Crystal, Symmetry, Case, Theory, Remark, Result, measured
Cd2SeTe, "P-4m2, No. 115", -, bond-order (force field), -, polycrystalline shear modulus in the Voigt-Reuss-Hill approximation 18.79 GPa; Young's modulus E in the Hill approximation 49.28 GPa; energy difference ΔE with respect to the P3m1 phase -9.21 meV atom⁻¹; Poisson's ratio νH in the Hill approximation 0.312; longitudinal sound speed in the polycrystalline material 3.426 km/s; S-wave velocity of the polycrystalline material 1.792 km/s, -
Sc2InAl3N6, "C2/m, No. 12", -, PET-OMat-S (machine-learned potential), -, polycrystalline shear modulus in the Voigt-Reuss-Hill approximation 103.7 GPa; Young's modulus E in the Hill approximation 248.2 GPa; Poisson's ratio νH in the Hill approximation 0.197; longitudinal sound speed in the polycrystalline material 7.660 km/s; S-wave velocity of the polycrystalline material 4.707 km/s; Debye temperature from elastic constants 696.8 K, -
HfS2, "Fd-3m, No. 227", -, PET-MAD-S 1.6 (machine-learned potential), -, polycrystalline shear modulus in the Voigt-Reuss-Hill approximation 30.71 GPa; Young's modulus E in the Hill approximation 75.77 GPa; c11 76.94 GPa; c12 32.68 GPa; c44 38.24 GPa; Poisson's ratio νH in the Hill approximation 0.234, -
SiSn, "P6_3mc, No. 186", -, PET-OMat-S (machine-learned potential), -, polycrystalline shear modulus in the Voigt-Reuss-Hill approximation 34.72 GPa; Young's modulus E in the Hill approximation 85.41 GPa; c11 100.7 GPa; c12 34.88 GPa; c13 19.48 GPa; c33 125.5 GPa, -
RbH, "Fm-3m, No. 225", with the lattice vectors of KH, PBEsol, -, polycrystalline shear modulus in the Voigt-Reuss-Hill approximation 11.24 GPa; Young's modulus E in the Hill approximation 28.93 GPa; c11 53.87 GPa; c12 7.10 GPa; c44 6.55 GPa, -
Sn4GeSTe4, "R3m, No. 160", -, PET-OMat-S (machine-learned potential), -, polycrystalline shear modulus in the Voigt-Reuss-Hill approximation 11.69 GPa; Young's modulus E in the Hill approximation 30.81 GPa; c11 55.48 GPa; c12 21.64 GPa; c13 20.84 GPa; c33 29.76 GPa, -
Al2AsSb, "P-4m2, No. 115", -, PBEsol, -, polycrystalline shear modulus in the Voigt-Reuss-Hill approximation 33.12 GPa; Young's modulus E in the Hill approximation 84.25 GPa; c11 112.2 GPa; c12 26.28 GPa; c13 46.35 GPa, -
GaAlSe3, "R-3, No. 148", -, LDA, -, polycrystalline shear modulus in the Voigt-Reuss-Hill approximation 29.85 GPa; Young's modulus E in the Hill approximation 79.67 GPa; c11 135.1 GPa; c12 63.17 GPa; c13 47.48 GPa; c33 136.8 GPa, -
TiVFe2, P4/mmm, -, MACE-MPA-0 (machine-learned potential), -, polycrystalline shear modulus in the Voigt-Reuss-Hill approximation 81.53 GPa; Young's modulus E in the Hill approximation 209.0 GPa; c11 247.0 GPa; c12 105.9 GPa; c13 112.9 GPa; c33 284.1 GPa, -
ScVC2, "R-3m, No. 166", -, PET-OMat-S (machine-learned potential), -, polycrystalline shear modulus in the Voigt-Reuss-Hill approximation 152.7 GPa; Young's modulus E in the Hill approximation 372.5 GPa; c11 416.3 GPa; c12 121.2 GPa; c13 129.9 GPa; c33 395.8 GPa, -
CsBaI3, "Pm-3m, No. 221", -, AM05, -, polycrystalline shear modulus in the Voigt-Reuss-Hill approximation 5.04 GPa; Young's modulus E in the Hill approximation 13.66 GPa; c11 38.96 GPa; c12 3.93 GPa; c44 1.41 GPa, -
BaSrHfSnO6, "P4/nmm, No. 129", -, PBEsol, -, polycrystalline shear modulus in the Voigt-Reuss-Hill approximation 101.6 GPa; Young's modulus E in the Hill approximation 252.7 GPa; total energy with respect to the F-43m-ordered phase 13.01 meV atom⁻¹, -
AlB2As3, "P3m1, No. 156", -, SevenNet-l3i5 (machine-learned potential), -, polycrystalline shear modulus in the Voigt-Reuss-Hill approximation 39.43 GPa; Young's modulus E in the Hill approximation 99.59 GPa; c11 113.3 GPa; c12 24.06 GPa; c13 47.46 GPa; c33 201.0 GPa, -
InGaP2, "P3m1, No. 156", -, PET-OMAD-S (machine-learned potential), -, polycrystalline shear modulus in the Voigt-Reuss-Hill approximation 34.54 GPa; Young's modulus E in the Hill approximation 88.88 GPa; c11 114.9 GPa; c12 49.76 GPa; c13 36.87 GPa; c33 149.2 GPa, -
BaSrZr2O6, "P4/mmm, No. 123", -, rigid-ion Morse (force field), -, polycrystalline shear modulus in the Voigt-Reuss-Hill approximation 101.7 GPa; Young's modulus E in the Hill approximation 257.0 GPa; c11 387.0 GPa; c12 78.62 GPa; c13 77.21 GPa; c33 387.9 GPa, -
rock-salt SrSe, -, -, r²SCAN, -, polycrystalline shear modulus in the Voigt-Reuss-Hill approximation 29.95 GPa; Young's modulus E in the Hill approximation 73.49 GPa; c11 103.7 GPa; c12 15.44 GPa; c44 23.00 GPa, -
Hg4STe2Se, "Pmm2, No. 25", -, MACE-MPA-0 (machine-learned potential), -, polycrystalline shear modulus in the Voigt-Reuss-Hill approximation 13.98 GPa; Young's modulus E in the Hill approximation 37.37 GPa; Poisson's ratio νH in the Hill approximation 0.337; longitudinal sound speed in the polycrystalline material 2.781 km/s; S-wave velocity of the polycrystalline material 1.379 km/s; Debye temperature from elastic constants 143.7 K, -
GaAlBi2, "P-4m2, No. 115", -, PBE, doubtful, polycrystalline shear modulus in the Voigt-Reuss-Hill approximation 21.33 GPa; Young's modulus E in the Hill approximation 53.79 GPa; c11 71.14 GPa; c12 13.84 GPa; c13 27.53 GPa; c33 57.02 GPa, -
WMoS2Te2, "P-6m2, No. 187", -, r²SCAN+rVV10, -, polycrystalline shear modulus in the Voigt-Reuss-Hill approximation 33.02 GPa; Young's modulus E in the Hill approximation 81.09 GPa; c11 165.1 GPa; c12 54.84 GPa; c13 12.14 GPa; c33 50.14 GPa, -
cubic Laves phase HfZn2, -, -, vdW-DF-C09, -, polycrystalline shear modulus in the Voigt-Reuss-Hill approximation 75.96 GPa; Young's modulus E in the Hill approximation 191.0 GPa; c11 231.8 GPa; c12 80.73 GPa; c44 76.22 GPa; Poisson's ratio νH in the Hill approximation 0.257, -
SnGeO4, "Cmmm, No. 65", -, PBE, -, polycrystalline shear modulus in the Voigt-Reuss-Hill approximation 93.09 GPa; Young's modulus E in the Hill approximation 236.9 GPa, -
CdZn2S3, "P3m1, No. 156", with the lattice vectors of CdZn2Se3, SevenNet-l3i5 (machine-learned potential), -, polycrystalline shear modulus in the Voigt-Reuss-Hill approximation 21.16 GPa; Young's modulus E in the Hill approximation 50.92 GPa; c11 56.35 GPa; c12 15.26 GPa; c13 10.67 GPa; c33 71.88 GPa, -
TiCoAl2, "Fm-3m, No. 225", -, PET-OMat-S (machine-learned potential), doubtful: the cell is unstable against strain in DFT, polycrystalline shear modulus in the Voigt-Reuss-Hill approximation 18.86 GPa; Young's modulus E in the Hill approximation 53.87 GPa; c11 130.3 GPa; c12 122.8 GPa; c44 46.30 GPa; Poisson's ratio νH in the Hill approximation 0.428, -
InAlAsSb, "Pmm2, No. 25", with the lattice vectors of GaAlAsSb, MACE-MPA-0 (machine-learned potential), -, polycrystalline shear modulus in the Voigt-Reuss-Hill approximation 21.72 GPa; Young's modulus E in the Hill approximation 60.01 GPa, -
VFeNiGe, "F-43m, No. 216", -, SevenNet-l3i5 (machine-learned potential), -, polycrystalline shear modulus in the Voigt-Reuss-Hill approximation 37.67 GPa; Young's modulus E in the Hill approximation 106.9 GPa; c11 232.4 GPa; c12 216.3 GPa; c44 90.55 GPa; Poisson's ratio νH in the Hill approximation 0.420, -
Ga3Al3N5P, P3m1, -, PET-MAD-S 1.6 (machine-learned potential), -, polycrystalline shear modulus in the Voigt-Reuss-Hill approximation 84.80 GPa; Young's modulus E in the Hill approximation 217.1 GPa; c11 273.7 GPa; c12 112.3 GPa; c13 92.31 GPa; c33 344.3 GPa, -
GaInPSb, "Pmm2, No. 25", -, LDA, -, polycrystalline shear modulus in the Voigt-Reuss-Hill approximation 32.39 GPa; Young's modulus E in the Hill approximation 82.71 GPa; Poisson's ratio νH in the Hill approximation 0.277; Vickers hardness predicted by an empirical model 4.891 GPa; longitudinal sound speed in the polycrystalline material 4.434 km/s; S-wave velocity of the polycrystalline material 2.464 km/s, -
SnHfO4, "Cmmm, No. 65", -, r²SCAN, -, polycrystalline shear modulus in the Voigt-Reuss-Hill approximation 105.2 GPa; Young's modulus E in the Hill approximation 272.3 GPa; Poisson's ratio νH in the Hill approximation 0.294; longitudinal sound speed in the polycrystalline material 6.662 km/s; S-wave velocity of the polycrystalline material 3.598 km/s, -
Hf6NbC4N3, "R3m, No. 160", -, PET-OMAD-S (machine-learned potential), -, polycrystalline shear modulus in the Voigt-Reuss-Hill approximation 161.0 GPa; Young's modulus E in the Hill approximation 396.8 GPa; c11 449.5 GPa; c12 130.5 GPa; c13 160.8 GPa; c33 417.9 GPa, -
CoAgCu, "P3m1, No. 156", -, EAM (force field), -, polycrystalline shear modulus in the Voigt-Reuss-Hill approximation 38.63 GPa; Young's modulus E in the Hill approximation 105.7 GPa; c11 199.2 GPa; c12 105.2 GPa; c13 93.61 GPa; c33 219.0 GPa, -
MnPtTe2, "P-3m1, No. 164", -, PET-OMat-S (machine-learned potential), -, polycrystalline shear modulus in the Voigt-Reuss-Hill approximation 14.23 GPa; Young's modulus E in the Hill approximation 40.31 GPa; c11 106.5 GPa; c12 76.28 GPa; c13 63.95 GPa; c33 101.5 GPa, -
2H-WS2, P63/mmc, -, GFN1-xTB (tight binding), doubtful: it relaxed to a cell whose proportions differ from the given one's by over 8%, polycrystalline shear modulus in the Voigt-Reuss-Hill approximation 36.81 GPa; Young's modulus E in the Hill approximation 92.50 GPa; c11 204.8 GPa; c12 40.02 GPa; c13 15.22 GPa, WS2 (P63/mmc): Young's modulus = 302.4 GPa (monolayer)